Calculated properties

Within DFT (PBEsol), a (010)-oriented surface of Ge₂N₂O in Cmc2₁ (8.7 Å thin film) is found to have an electron affinity χ of 4.94 eV. A sheet of Pt3Se4S2 in R3 (1 layer) was studied in r2SCAN+D3(BJ)-ATM (remark: doubtful), where its electron affinity χ equals 4.19 eV. A nanosheet of ordered Hf₀.₅Ti₀.₅Se₂ in C2/m (2-layer slab) was studied in r2SCAN meta-GGA, where its electron affinity χ equals 5.43 eV. Within r2SCAN meta-GGA, a (112̄0)-oriented surface of ScZnInO₄ in R3m (6.8 Å thin film) is found to have an electron affinity χ of 3.32 eV. Within TPSS, a (001)-oriented surface of β-TaNO in P2₁/c (7.7 Å thin film) is found to have an electron affinity χ of 4.78 eV. Within DFT-LDA, the (100) surface of Cd4ZnTe5 in Imm2 (9.2 Å film) is found to have an electron affinity χ of 3.96 eV. Within DFT (PBE), the (11-20) surface of AgInS2 in R-3m (7.6 Å film) is found to have an electron affinity χ of 3.85 eV. The (10-10) surface of Mg2ZnO3 in P-3m1 (10.4 Å film) was studied in DFT (PBEsol), where its electron affinity χ equals 3.84 eV.